formula; case; method; remark; initial-state In 1s core-level binding energy shift relative to the In average in the defect-free film [eV]; initial-state contribution to the In 1s binding energy shift, referenced to the same atom with no defect present [eV]
low-density amorphous InGaZnO4 (5.24 g/cm³); "In atom (bonded to 6 O; 3.38 Å from the defect) at interstitial H (charge -1; as H on metal; nearest metals Ga at 1.6 Å, In at 2.0 Å, Ga at 2.9 Å, Ga at 3.1 Å and Ga at 3.1 Å)"; r2SCAN meta-GGA; "not checked against measurements; a learned potential made the glass; usually not the lowest form at this charge; without the cell's charged background, about 0.2 eV higher per unit of positive charge; with the core hole its sign may differ"; 0.08; -0.09
a-In2O3; "In atom (bonded to 5 O; 3.24 Å from the defect) at interstitial H (charge -1; as a hydroxyl; nearest metals In at 2.7 Å, In at 2.7 Å, In at 2.8 Å, In at 3.0 Å and In at 3.1 Å)"; r2SCAN meta-GGA; "not checked against measurements; a learned potential made the glass; it may ionize in a larger cell; metals trap two of the electrons, and in HSE06 such forms are almost never as stable as charge +1; without the cell's charged background, about 0.2 eV higher per unit of positive charge; with the core hole its sign may differ"; -0.07; 0.06